Relaxed structures from a DFT study of Cd on Ga's site at the As core of the 90° Shockley partial in GaAs (F-43m)

They can include metastable forms and reference structures, such as a clean host or a free molecule. Learned potentials proposed many of the starting structures, and made any amorphous part.

The defect in the dipole's cell (As288CdGa287, charge -1), relaxed in r2SCAN:
576
Lattice="19.6274 -19.6999 0.0151 21.968 19.6999 -0.0305 0 0 16.0337" pbc="T T T"
Ga 22.725 -15.998 0.01
As 15.676 -13.534 0.018
As 22.624 -13.54 0.007
Ga 17.992 -12.713 0.012
As 17.97 -10.249 0.008
Ga 20.287 -9.436 0.005
As 20.322 -6.975 0.006
As 27.201 -6.99 0
Ga 22.638 -6.154 0.002
Ga 29.506 -6.199 0.02
Ga 8.596 -6.109 0.016
As 36.227 -3.792 -0.01
As 8.502 -3.653 0.016
As 22.758 -3.694 0
As 29.565 -3.744 0.015
Ga 3.811 -2.865 0.013
Ga 18.189 -2.865 0
Ga 25.076 -2.865 -0.008
As 18.53 -0.422 0
Ga 1.107 0.416 0.02
As 21.136 2.871 -0.004
As 14.359 3.002 -0.01
Ga 23.466 3.707 -0.007
Ga 16.64 3.751 0
As 30.613 6.103 0.034
As 16.712 6.186 0.006
As 23.583 6.162 -0.002
Ga 19.005 6.991 -0.001
Ga 25.916 6.973 0.003
Ga 32.951 7.001 0.015
As 12.134 9.41 -0.012
As 19.025 9.437 0.003
As 25.951 9.436 -0.002
Ga 14.43 10.206 0.027
Ga 21.323 10.263 -0.006
Ga 28.279 10.26 0.011
As 21.283 12.717 -0.01
As 28.249 12.726 -0.007
Ga 16.687 13.469 -0.008
Ga 23.586 13.543 -0.013
As 23.475 15.997 -0.023
Ga 18.854 16.791 -0.024
As 3.448 -0.415 0.076
Ga 7.909 0.4 0.057
Ga 30.547 3.606 0.095
As 14.404 12.644 0.071
Ga 31.877 -3.003 0.221
Ga 13.887 0.62 0.269
As 32.434 -0.619 0.737
Ga 11.644 0.61 1.302
As 34.742 -0.587 1.738
Ga 12.179 -6.043 1.942
As 12.241 -3.561 1.851
As 28.744 -0.506 1.949
Ga 24.319 0.426 1.934
As 10.971 2.932 1.894
Ga 8.704 7.011 1.944
As 16.979 -16.815 2.008
Ga 19.28 -15.991 2.014
As 19.168 -13.536 2.011
As 26.047 -13.505 1.988
Ga 14.451 -12.712 2.015
Ga 21.471 -12.719 2.009
As 21.437 -10.263 2.006
As 28.307 -10.257 1.989
As 14.482 -10.233 2.008
Ga 30.616 -9.506 2.002
Ga 9.821 -9.377 2.03
Ga 16.807 -9.416 2.014
Ga 23.737 -9.438 2.006
As 30.607 -7.079 2.009
As 16.846 -6.951 2.018
As 23.763 -6.986 2.005
As 9.828 -6.885 2.016
Ga 26.066 -6.183 2.001
Ga 19.18 -6.146 2.012
As 5.026 -3.669 2.026
As 19.305 -3.687 2.017
As 26.15 -3.73 1.998
Ga 28.451 -2.951 2.012
Ga 35.106 -3.006 2.007
Ga 21.64 -2.856 2.002
Ga 14.683 -2.805 1.978
As 21.966 -0.409 1.985
Ga 17.499 0.412 2.031
Ga 39.269 0.435 1.966
As 4.243 2.872 1.998
As 17.714 2.869 2.004
As 24.625 2.872 1.988
Cd 34.09 3.534 1.977
Ga 20.016 3.699 2.004
Ga 26.997 3.668 2
Ga 6.495 3.754 1.959
Ga 13.213 3.82 1.968
As 27.091 6.138 2.001
As 13.271 6.239 2.001
As 20.129 6.153 2.003
As 34.099 6.174 1.992
Ga 29.446 6.939 2.042
Ga 15.575 6.985 2.01
Ga 22.438 6.986 2.003
As 15.582 9.419 2.026
As 22.475 9.444 2.001
As 29.468 9.432 2.014
Ga 17.872 10.241 2.008
Ga 24.791 10.27 2.001
As 17.832 12.687 2.007
As 24.764 12.731 1.995
Ga 20.119 13.521 1.996
Ga 27.082 13.57 2.001
As 20.007 15.97 1.983
Ga 22.284 16.817 1.979
As 21.957 19.273 1.983
Ga 32.892 -6.294 2.117
Ga 7.346 -2.788 2.063
As 15.21 -0.396 2.06
Ga 4.649 0.424 2.064
As 31.563 2.713 2.145
As 32.859 -3.865 2.243
As 7.032 -0.335 2.202
Ga 30.967 0.375 2.44
As 11.755 -0.357 3.632
Ga 11.191 -2.746 3.912
As 38.094 -0.441 3.918
Ga 27.63 0.402 3.911
Ga 35.729 0.429 3.921
Ga 9.86 3.802 3.923
As 9.847 6.234 3.941
As 20.445 -16.824 4.015
Ga 22.734 -15.996 4.019
As 15.673 -13.544 4.004
As 22.619 -13.545 4.013
Ga 17.99 -12.721 4.012
Ga 24.909 -12.723 4.007
As 17.972 -10.259 4.011
As 24.864 -10.277 4.007
As 10.975 -10.228 4.041
Ga 27.159 -9.48 3.998
Ga 13.306 -9.377 4.003
Ga 20.288 -9.443 4.011
As 20.326 -6.984 4.01
As 27.156 -7.048 4.006
As 13.325 -6.887 3.984
Ga 29.465 -6.336 4.012
Ga 22.637 -6.156 4.008
Ga 15.681 -6.103 4.021
Ga 8.674 -5.993 4.028
As 29.455 -3.923 4.002
As 36.236 -3.765 4.028
As 22.754 -3.7 4.004
As 15.777 -3.637 4.03
As 8.699 -3.486 4.031
Ga 3.785 -2.877 4.018
Ga 25.067 -2.878 4
Ga 18.159 -2.846 4.018
As 3.444 -0.422 4.016
As 25.332 -0.426 3.977
Ga 1.126 0.421 3.993
Ga 14.053 0.398 4.046
Ga 20.868 0.421 4.024
As 28.105 2.828 4.044
As 14.285 2.871 3.956
As 21.149 2.872 4.005
As 7.577 2.999 3.988
Ga 16.579 3.684 4.002
Ga 23.479 3.702 3.998
Ga 37.764 3.689 4
As 16.682 6.139 4.012
As 23.597 6.164 4.002
Ga 12.137 7.018 4.003
Ga 18.982 6.961 4.006
Ga 25.93 6.985 4.003
Ga 32.955 6.983 3.99
As 12.13 9.444 4.01
As 19.013 9.413 4.007
As 25.974 9.456 4.001
Ga 14.439 10.196 4.038
Ga 21.311 10.249 4.005
Ga 28.307 10.301 4.009
As 21.274 12.703 4
As 28.309 12.787 3.999
Ga 16.688 13.487 4.017
Ga 23.575 13.532 3.996
As 23.457 15.985 3.986
Ga 18.856 16.813 3.982
As 18.52 -0.404 4.076
As 35.481 2.834 4.063
Ga 30.522 3.601 4.13
As 30.608 6.097 4.071
As 14.423 12.624 4.079
Ga 31.665 -3.042 4.245
Ga 8.071 0.61 4.288
As 31.14 -0.644 4.766
Ga 10.309 0.601 5.326
As 28.843 -0.628 5.765
As 34.769 -0.5 5.93
Ga 39.259 0.422 5.929
As 10.943 2.924 5.904
As 16.996 -16.822 6.025
Ga 19.294 -15.997 6.029
As 19.164 -13.54 6.019
As 26.045 -13.504 6.024
Ga 14.507 -12.708 6.009
Ga 21.469 -12.723 6.019
As 21.432 -10.267 6.018
As 28.308 -10.261 6.002
As 14.484 -10.235 6.003
Ga 30.609 -9.485 6.031
Ga 9.816 -9.373 6.037
Ga 16.814 -9.426 6.013
Ga 23.732 -9.445 6.01
As 30.601 -7.057 6.04
As 16.853 -6.964 6.009
As 23.753 -6.995 6.013
As 9.825 -6.885 6.034
Ga 19.185 -6.153 6.013
Ga 26.057 -6.205 6.012
Ga 12.175 -6.045 6.009
As 26.123 -3.76 6.012
As 5.001 -3.699 6.014
As 19.313 -3.697 6.01
As 12.228 -3.558 6.006
Ga 28.421 -3.031 5.987
Ga 35.075 -2.954 6.021
Ga 21.647 -2.865 6.011
Ga 7.306 -2.807 6.014
As 21.98 -0.419 6.021
Ga 24.296 0.436 6.003
As 4.238 2.877 6.011
As 17.693 2.866 6.012
As 24.599 2.881 6.018
Ga 13.232 3.714 5.969
Ga 20.009 3.687 6.006
Ga 26.95 3.698 6.015
Ga 34.272 3.673 6.036
Ga 6.501 3.755 6.017
As 20.123 6.146 6.01
As 34.154 6.147 5.998
As 13.258 6.163 5.99
As 27.078 6.159 6.017
Ga 8.709 7.001 5.963
Ga 15.555 6.959 6.017
Ga 22.436 6.974 6.006
Ga 29.43 6.969 6.042
As 15.575 9.401 6.039
As 22.472 9.433 6.007
As 29.46 9.451 6.024
Ga 17.869 10.221 6.011
Ga 24.788 10.256 6.004
As 17.84 12.666 6.008
As 24.753 12.715 5.999
Ga 20.119 13.527 6.003
Ga 27.069 13.547 5.997
As 20.009 15.982 5.991
Ga 22.29 16.825 5.99
As 21.982 19.283 5.967
Ga 32.897 -6.294 6.094
Ga 14.639 -2.777 6.057
As 6.75 -0.398 6.094
Ga 4.47 0.414 6.054
Ga 17.322 0.421 6.072
As 31.918 2.829 6.138
As 32.862 -3.865 6.174
As 14.929 -0.328 6.198
Ga 32.546 0.446 6.448
As 10.199 -0.384 7.635
Ga 10.814 -2.771 7.913
As 25.504 -0.422 7.941
Ga 27.899 0.419 7.899
Ga 35.923 0.387 7.877
Ga 9.876 3.772 7.924
As 20.45 -16.826 8.031
Ga 22.735 -15.996 8.029
As 15.68 -13.535 8.022
As 22.626 -13.538 8.023
Ga 18.001 -12.715 8.025
Ga 24.907 -12.679 8.016
As 10.981 -10.251 8.036
As 17.968 -10.252 8.023
As 24.879 -10.235 8.016
Ga 13.315 -9.418 8.012
Ga 20.287 -9.436 8.022
Ga 27.183 -9.438 8.006
As 20.322 -6.976 8.023
As 27.201 -6.99 8.017
As 13.354 -6.942 7.99
Ga 22.639 -6.153 8.02
Ga 29.505 -6.201 8.037
Ga 8.595 -6.107 8.038
Ga 15.702 -6.14 8.017
As 36.228 -3.801 8.006
As 8.502 -3.652 8.035
As 15.829 -3.683 8.012
As 22.761 -3.693 8.019
As 29.561 -3.745 8.031
Ga 3.812 -2.865 8.031
Ga 18.187 -2.868 8.018
Ga 25.081 -2.863 8.011
As 18.529 -0.424 8.018
As 38.224 -0.438 7.962
Ga 1.111 0.415 8.039
Ga 20.848 0.421 8.004
As 35.45 2.822 8.033
As 7.635 2.881 7.996
As 21.132 2.87 8.017
As 28.186 2.857 7.982
As 14.358 3.002 8.007
Ga 23.461 3.707 8.018
Ga 37.764 3.704 8.001
Ga 16.638 3.752 8.017
As 30.607 6.103 8.045
As 9.842 6.205 7.961
As 16.711 6.186 8.023
As 23.583 6.162 8.017
Ga 12.139 6.979 7.992
Ga 19.004 6.991 8.015
Ga 25.916 6.976 8.02
Ga 32.949 6.954 8.005
As 12.134 9.41 8.004
As 19.025 9.437 8.019
As 25.949 9.437 8.017
Ga 14.43 10.204 8.044
Ga 21.322 10.263 8.011
Ga 28.277 10.26 8.027
As 21.283 12.717 8.008
As 28.248 12.726 8.011
Ga 16.689 13.461 8.008
Ga 23.586 13.543 8.004
As 23.476 15.997 7.995
Ga 18.848 16.799 7.995
As 3.451 -0.415 8.095
Ga 7.91 0.4 8.073
Ga 30.6 3.614 8.092
As 14.404 12.642 8.087
Ga 31.872 -3.015 8.233
Ga 13.886 0.62 8.286
As 32.427 -0.626 8.738
Ga 11.643 0.611 9.318
As 34.721 -0.621 9.755
As 12.24 -3.566 9.868
As 10.97 2.932 9.911
As 16.992 -16.818 10.025
Ga 19.295 -15.987 10.03
As 19.173 -13.534 10.028
As 26.049 -13.505 10.005
Ga 14.475 -12.751 10.031
Ga 21.477 -12.716 10.025
As 14.466 -10.265 10.025
As 21.439 -10.26 10.023
As 28.307 -10.258 10.006
Ga 30.616 -9.508 10.019
Ga 9.822 -9.391 10.046
Ga 16.8 -9.437 10.031
Ga 23.74 -9.434 10.023
As 30.606 -7.082 10.026
As 16.839 -6.966 10.035
As 23.768 -6.981 10.022
As 9.828 -6.895 10.033
Ga 19.175 -6.154 10.029
Ga 26.073 -6.174 10.018
Ga 12.178 -6.049 9.959
As 5.027 -3.669 10.043
As 19.304 -3.692 10.034
As 26.166 -3.717 10.016
Ga 35.103 -3.038 10.024
Ga 21.64 -2.858 10.019
Ga 28.47 -2.93 10.031
Ga 14.682 -2.808 9.995
As 28.791 -0.474 9.968
As 21.969 -0.41 10.002
Ga 17.496 0.411 10.048
Ga 24.325 0.427 9.95
Ga 39.269 0.429 9.986
As 4.253 2.873 10.014
As 17.71 2.869 10.021
As 24.636 2.873 10.005
Ga 34.166 3.571 10.021
Ga 20.01 3.699 10.021
Ga 27.014 3.668 10.015
Ga 6.503 3.755 9.976
Ga 13.212 3.82 9.985
As 27.092 6.138 10.018
As 34.102 6.074 10.01
As 13.271 6.239 10.018
As 20.127 6.154 10.02
Ga 8.706 7.011 9.962
Ga 15.575 6.984 10.027
Ga 22.436 6.987 10.02
As 15.582 9.419 10.043
As 22.473 9.444 10.018
As 29.466 9.43 10.031
Ga 17.873 10.238 10.025
Ga 24.789 10.271 10.018
As 17.834 12.683 10.023
As 24.763 12.732 10.012
Ga 20.118 13.523 10.012
Ga 27.081 13.57 10.018
As 20.005 15.976 9.999
Ga 22.285 16.816 9.996
As 21.958 19.272 10
Ga 32.89 -6.302 10.134
Ga 7.345 -2.785 10.08
As 15.208 -0.398 10.076
Ga 4.653 0.424 10.081
Ga 29.446 6.939 10.058
As 7.035 -0.334 10.219
As 31.711 2.772 10.157
As 32.851 -3.872 10.259
Ga 31.038 0.397 10.474
As 11.754 -0.358 11.648
Ga 11.191 -2.746 11.928
As 38.075 -0.431 11.931
Ga 27.646 0.408 11.922
Ga 35.686 0.412 11.894
Ga 9.861 3.802 11.941
As 20.461 -16.824 12.026
Ga 22.745 -15.994 12.033
As 15.678 -13.547 12.033
As 22.622 -13.543 12.03
Ga 17.999 -12.723 12.032
Ga 24.911 -12.721 12.024
As 10.982 -10.261 12.044
As 17.97 -10.262 12.03
As 24.866 -10.275 12.024
Ga 27.161 -9.478 12.015
Ga 13.306 -9.39 12.023
Ga 20.288 -9.443 12.028
As 20.326 -6.984 12.027
As 27.158 -7.044 12.023
As 13.323 -6.898 11.999
Ga 29.467 -6.333 12.029
Ga 22.639 -6.155 12.024
Ga 15.679 -6.109 12.037
Ga 8.673 -5.992 12.04
As 29.459 -3.918 12.02
As 36.238 -3.775 12.045
As 22.759 -3.699 12.02
As 15.776 -3.642 12.046
As 8.699 -3.486 12.045
Ga 3.786 -2.877 12.034
Ga 25.073 -2.875 12.016
Ga 18.157 -2.849 12.034
As 3.448 -0.423 12.031
As 25.345 -0.422 11.991
Ga 1.132 0.42 12.008
Ga 20.866 0.42 12.038
As 28.151 2.83 12.044
As 14.283 2.871 11.973
As 21.147 2.872 12.018
As 35.422 2.854 11.992
As 7.579 3 12.007
Ga 16.577 3.684 12.019
Ga 23.477 3.703 12.009
Ga 37.763 3.692 11.992
As 16.681 6.139 12.03
As 9.848 6.233 11.958
As 23.597 6.164 12.017
Ga 32.952 6.939 12.035
Ga 12.138 7.017 12.02
Ga 18.981 6.961 12.024
Ga 25.93 6.987 12.019
As 12.13 9.443 12.027
As 19.012 9.412 12.025
As 25.972 9.457 12.017
Ga 21.31 10.249 12.022
Ga 28.305 10.299 12.027
As 21.274 12.703 12.016
As 28.308 12.786 12.015
Ga 16.69 13.478 12.035
Ga 23.575 13.531 12.013
As 23.458 15.985 12.002
Ga 18.85 16.819 11.996
As 18.519 -0.406 12.091
Ga 14.052 0.397 12.063
As 30.602 6.096 12.093
Ga 14.439 10.194 12.056
As 14.422 12.622 12.097
Ga 30.586 3.606 12.165
Ga 31.668 -3.039 12.265
Ga 8.072 0.61 12.306
As 31.155 -0.635 12.796
Ga 10.309 0.601 13.344
As 28.847 -0.623 13.782
As 34.764 -0.506 13.927
Ga 39.259 0.419 13.943
As 10.943 2.924 13.923
As 17 -16.823 14.016
Ga 19.296 -15.996 14.024
As 19.165 -13.54 14.039
As 26.045 -13.504 14.042
Ga 14.508 -12.708 14.042
Ga 21.469 -12.723 14.037
As 21.432 -10.266 14.034
As 28.308 -10.261 14.019
As 14.484 -10.235 14.024
Ga 30.609 -9.485 14.047
Ga 9.816 -9.373 14.038
Ga 16.814 -9.426 14.033
Ga 23.733 -9.444 14.027
As 16.853 -6.964 14.026
As 23.755 -6.994 14.03
As 9.825 -6.885 14.039
Ga 19.185 -6.153 14.03
Ga 26.059 -6.203 14.029
Ga 12.175 -6.046 14.022
As 26.126 -3.757 14.029
As 5.001 -3.699 14.031
As 19.313 -3.697 14.025
As 12.228 -3.559 14.02
Ga 28.426 -3.027 14.007
Ga 35.074 -2.957 14.029
Ga 21.647 -2.865 14.025
Ga 7.306 -2.807 14.03
As 21.98 -0.418 14.033
Ga 24.296 0.437 14.012
As 4.239 2.878 14.03
As 17.693 2.865 14.028
As 24.603 2.882 14.02
Ga 13.232 3.714 13.987
Ga 20.009 3.687 14.021
Ga 26.956 3.697 14.01
Ga 34.278 3.676 14.047
Ga 6.501 3.756 14.035
As 20.124 6.146 14.026
As 34.156 6.148 14.04
As 13.258 6.163 14.008
As 27.079 6.158 14.03
Ga 8.709 7.001 13.98
Ga 15.555 6.959 14.035
Ga 22.436 6.974 14.021
As 22.472 9.432 14.023
As 29.46 9.45 14.038
Ga 17.869 10.221 14.03
Ga 24.788 10.255 14.022
As 17.84 12.666 14.029
As 24.754 12.715 14.016
Ga 20.119 13.526 14.017
Ga 27.07 13.547 14.013
As 20.009 15.981 14.002
Ga 22.29 16.824 14.005
As 21.983 19.283 13.977
As 30.601 -7.057 14.056
Ga 32.896 -6.294 14.112
Ga 14.639 -2.777 14.072
As 6.751 -0.398 14.11
Ga 4.47 0.414 14.071
Ga 17.321 0.421 14.088
Ga 29.431 6.968 14.075
As 15.575 9.401 14.057
As 32.861 -3.864 14.194
As 14.929 -0.328 14.213
As 31.923 2.834 14.188
Ga 32.552 0.449 14.491
As 10.199 -0.384 15.653
Ga 10.815 -2.77 15.929
Ga 27.882 0.416 15.915
Ga 35.951 0.382 15.851
Ga 9.875 3.771 15.942
As 20.437 -16.825 16.042
Ga 24.905 -12.68 16.033
As 10.973 -10.216 16.039
As 24.878 -10.236 16.033
Ga 13.315 -9.405 16.032
Ga 27.182 -9.438 16.022
As 13.356 -6.932 16.005
Ga 15.704 -6.134 16.033
As 15.831 -3.678 16.027
As 38.238 -0.454 15.975
As 25.491 -0.424 15.954
Ga 20.85 0.422 16.017
As 35.524 2.784 15.95
As 7.633 2.88 16.015
As 28.149 2.856 15.987
Ga 37.774 3.7 15.988
As 9.842 6.205 15.978
Ga 12.139 6.98 16.01
